{"compound": "β-Si₃N₄", "system": "zinc on the silicon site (Zn_Si), charge 0, spin 1, about Cs symmetry, nucleus: Si with 4 N at 1.66 to 1.76 Å, 3.52 Å from the atom with the most spin, mean of 2 alike", "method": "DD-PBE0 on HSE06 geometries", "N↑ − N↓ in the atom's Voronoi cell [electrons]": 0.001}
{"compound": "diamond cubic Si", "system": "yttrium interstitial (Yᵢ), charge 0, spin 3/2, about Td symmetry, nucleus: Si with 4 Si at 2.30 to 2.35 Å, 4.86 Å from the atom with the most spin, mean of 4 alike", "method": "r2SCAN on HSE06 geometries", "remark": "the ground state is unsure; probably depends on the cell's size", "N↑ − N↓ in the atom's Voronoi cell [electrons]": 0.011}
{"compound": "alpha-Al2O3", "space_group": "R-3c", "system": "P on Al's site, charge +1, spin 1/2, about C3 symmetry, nucleus: P with 3 O at 1.64 Å, part of the defect and with the most spin", "method": "PBEsol on HSE06 geometries", "remark": "this charge is never the stable one", "N↑ − N↓ in the atom's Voronoi cell [electrons]": 0.439}
{"compound": "monoclinic HfO2", "space_group": "P21/c", "system": "interstitial Fe, charge -1, spin 1/2, about C1 symmetry, nucleus: Hf with 7 O at 2.08 to 2.28 Å and 1 Fe at 2.74 Å, 2.74 Å from the atom with the most spin", "method": "DD-PBE0 on HSE06 geometries", "N↑ − N↓ in the atom's Voronoi cell [electrons]": -0.104}
{"compound": "4H-SiC", "space_group": "P6₃mc, no. 186", "system": "oxygen interstitial neighboring chlorine on the carbon site (Oᵢ–Cl_C), 4H polytype, charge 0, spin 1/2, on the quasi-cubic site of C, about Cs symmetry, nucleus: Si with 4 C at 1.87 to 1.89 Å, 4.83 Å from the atom with the most spin, mean of 2 alike", "method": "hybrid DFT (HSE06)", "N↑ − N↓ in the atom's Voronoi cell [electrons]": 0.009, "site-projected net spin of s character (PAW sphere) [electrons]": 0.003, "p-orbital spin population in the atom's PAW sphere [electrons]": 0.004}
{"compound": "cubic InP", "space_group": "F-43m, no. 216", "system": "indium-site vacancy (V_In), charge -2, spin 1/2, about C3v symmetry, nucleus: In with 4 P at 2.56 Å, 6.36 Å from the atom with the most spin, mean of 3 alike", "method": "PBEsol on HSE06 geometries", "N↑ − N↓ in the atom's Voronoi cell [electrons]": 0.006}
{"compound": "InGaZnO4", "space_group": "P2/m", "system": "Sn on Ga's site next to a vacancy of Ga, Ga and Zn ordered in rows, charge -1, spin 1/2, about C1 symmetry, nucleus: Sn with 5 O at 1.94 to 2.06 Å, part of the defect, 4.01 Å from the atom with the most spin", "method": "r2SCAN on HSE06 geometries", "remark": "this charge is never the stable one", "N↑ − N↓ in the atom's Voronoi cell [electrons]": 0.000}
{"compound": "rutile SnO2", "space_group": "P42/mnm", "system": "Si on Sn's site, charge +1, spin 1/2, about C2v symmetry, nucleus: Sn with 6 O at 2.05 to 2.14 Å, 4.13 Å from the atom with the most spin, mean of 4 alike", "method": "DD-PBE0 on HSE06 geometries", "N↑ − N↓ in the atom's Voronoi cell [electrons]": 0.000}
{"compound": "α-quartz SiO₂", "space_group": "P3₂21, no. 154", "system": "oxygen interstitial neighboring carbon on the silicon site (Oᵢ–C_Si), charge +1, spin 1/2, about C1 symmetry, nucleus: Si with 4 O at 1.61 Å, 3.2 Å from the atom with the most spin", "method": "r2SCAN on HSE06 geometries", "N↑ − N↓ in the atom's Voronoi cell [electrons]": 0.000}
{"compound": "zinc-blende SiGe", "system": "hydrogen interstitial neighboring phosphorus on the silicon site (Hᵢ–P_Si), an ordered alloy, charge +1, spin 1/2, about C3v symmetry, nucleus: P with 1 H at 1.50 Å and 3 Ge at 2.37 to 2.38 Å, part of the defect, 3.35 Å from the atom with the most spin", "method": "r2SCAN on HSE06 geometries", "remark": "this charge is never the stable one", "N↑ − N↓ in the atom's Voronoi cell [electrons]": 0.203}
{"compound": "hexagonal La₂O₃", "space_group": "P-3m1, no. 164", "system": "oxygen interstitial neighboring the hydrogen interstitial (Oᵢ–Hᵢ), charge 0, spin 1/2, about Cs symmetry, nucleus: La with 8 O at 2.34 to 3.02 Å, 2.39 Å from the atom with the most spin", "method": "r2SCAN on HSE06 geometries", "remark": "this charge is never the stable one", "N↑ − N↓ in the atom's Voronoi cell [electrons]": -0.009}
{"compound": "C", "space_group": "Fd-3m", "system": "Cl on C's site, charge +2, spin 1/2, about C3v symmetry, nucleus: C with 4 C at 1.48 to 1.55 Å, 1.48 Å from the atom with the most spin, mean of 3 alike", "method": "r2SCAN on HSE06 geometries", "N↑ − N↓ in the atom's Voronoi cell [electrons]": -0.008}
{"compound": "hexagonal GaN", "system": "nitrogen-site vacancy neighboring iron on the gallium site (V_N–Fe_Ga), charge +1, spin 5/2, about Cs symmetry, nucleus: Fe with 3 N at 1.93 to 1.94 Å, part of the defect and with the most spin", "method": "r2SCAN on HSE06 geometries", "N↑ − N↓ in the atom's Voronoi cell [electrons]": 3.916}
{"compound": "orthorhombic Si₂N₂O", "space_group": "Cmc2₁, no. 36", "system": "oxygen divacancy (V_O–V_O), charge -1, spin 1/2, about Cs symmetry, nucleus: Si with 1 O at 1.64 Å and 3 N at 1.72 to 1.73 Å, 3.07 Å from the atom with the most spin, mean of 2 alike", "method": "PBEsol on HSE06 geometries", "N↑ − N↓ in the atom's Voronoi cell [electrons]": 0.013}